DFT results

We ran DFT (r2SCAN) on the (100) surface of AgHf14ZrO32 (P1) and found that its surface energy is 1.50 J/m².

We ran DFT (r2SCAN) on the (021) facet of BaPd3Au2 (Cmmm) and found that its surface energy is 1.15 J/m².